DFT results

Calculations on cubic Cd₃BeSe₄ in P4̄3m with HSE06 hybrid DFT yield a shear modulus (Hill average) of 21.80 GPa, a Young's modulus (Hill average) of 57.89 GPa, an elastic constant C11 of 74.22 GPa, an elastic constant C12 of 46.74 GPa, an elastic constant C44 of 29.72 GPa and a Poisson's ratio (Hill average) of 0.327.

With DFT (PBEsol), we obtain for a (100)-oriented surface of monoclinic NiPt₂Fe₃ in C2/m (19.2 Å thick film) a net magnetic moment of 1.63 μB per atom.

Calculations on a (101̄1)-oriented surface of rhombohedral Cu₃Ag₂ in R3̄m (9.4 Å thick film) with vdW-DF-cx yield a work function of 4.22 eV.

With B3PW91, we obtain for an Al atom occupying a Zn lattice site (AlZn) (4-fold site) in orthorhombic Ga₂Zn₃Si₃N₈ in Cmm2 (on 1 of 6 sublattice sites) a computed gap between filled and empty levels of 0.000 eV.

Calculations on V2WSi6 in C222 with r2SCAN meta-GGA yield a lattice constant a of 4.580 Å, a lattice constant b of 7.906 Å and a lattice constant c of 6.367 Å.

With DFT (PBEsol), we obtain for a K atom occupying a Ba lattice site (KBa) in orthorhombic BaCO₃ (barium carbonate) in Ama2 (K doping level: 25%) a computed widest gap near the Fermi level of 4.569 eV and a computed gap between filled and empty levels of 0.000 eV.

With rMGGAC, we obtain for V3PtS7Te in R3m a density of states within about 0.4 eV of the Fermi level of 0.495 states/eV per atom, a spin polarisation near the Fermi level of 51.09 % and a largest spin moment on one atom of 1.468 μB.

With r2SCAN meta-GGA, we obtain for tetragonal In₂ZrSc₉ in P4/mmm a density of states within about 0.4 eV of the Fermi level of 1.277 states/eV per atom.

With HSE06 hybrid DFT, we obtain for an Ag atom occupying a Ru lattice site (AgRu) in tetragonal IrRuSrSi₂ in I4̄m2 (on 1 of 5 sublattice sites) a density of states within about 0.4 eV of the Fermi level of 0.266 states/eV per atom.

With r2SCAN meta-GGA, we obtain for orthorhombic Co₅Rh₂Ru₂ in Imm2 a density of 10.42 g/cm³, a mean distance to the nearest neighbour of 2.551 Å, a lattice constant a of 3.631 Å, a lattice constant b of 7.844 Å, a lattice constant c of 7.862 Å and a mean distance from Rh to its 12 nearest neighbours of 2.613 Å.

With GAM, we obtain for a (100)-oriented surface of orthorhombic RbIO₂F₂ (rubidium difluoroiodate) in Pca2₁ (12.7 Å thick film) an electron affinity of 1.75 eV.

With r2SCAN meta-GGA, we obtain for cubic In₂Lu₆O in Fm3̄m a density of 10.32 g/cm³, a mean distance to the nearest neighbour of 2.565 Å, a lattice constant a of 9.411 Å and a mean distance from Lu to its nearest neighbour of 2.348 Å.